* C54 TiSi2 with Ru substituted on Si sites at the (113) twin boundary, most stable site, one solute atom per 0.72 nm², with a the shortest axis and c the longest: DFT-r2SCAN r_min(Ru–Si) measured from the solute 2.34 Å, r_min(Ru–Ti) measured from the solute 2.59 Å, Bader charge on the Ru solute atom -1.52 e, Voronoi volume V_V of solute Ru 12.6 Å³
* oxygen in-diffusion at Cu(100), the most weakly bound atom of an adsorbed layer of 5.1 O atoms/nm² (3 per cell), with the others left on the surface, from its most stable site on the surface to that up to 2.15 Å deep: r2SCAN+rVV10 + harmonic transition-state theory on rescaled rev-vdW-DF2 geometries and vibrations (remark: not checked against measurements) log10 k (k in s⁻¹) at 200 °C -5.7, log10 k (k in s⁻¹) at 300 °C -2.5, log10 k (k in s⁻¹) at 400 °C -0.2
* α-alumina, O–Y defect pair (O(i)–Y(Al)), charge -1, spin 1/2, about C1 symmetry, nucleus: O with 2 Al at 1.85 Å, 1 O at 1.86 Å and 1 Y at 2.18 Å, part of the defect, 1.86 Å from the atom with the most spin: DD-PBE0 on HSE06 geometries (remark: this charge is never the stable one) isotropic ¹⁷O hyperfine constant A_iso -111 MHz, uniaxial hyperfine constant b of the oxygen-17 nucleus (A∥ = a + 2b) -76.3 MHz, ¹⁷O quadrupole coupling constant -5.65 MHz, Voronoi spin population of the atom 0.431 electrons
* alpha-cristobalite SiO2 (101) surface carrying 4.9 × 10¹⁴ single silanols/cm², band of the rock of CH2 bonded to two C (the higher in wavenumber of 2 such; one mode per cell) at the reacting site after the step Ru(chd)(CO)3 → Ru(chd)(CO)2* + CO (chd = 1,3-cyclohexadiene), 1.6 nm² cell: DFT-PBEsol (remark: not checked against measurements; the product may have lower forms) infrared intensity I_⊥ (per cell, field perpendicular to the surface plane) 0.7 km/mol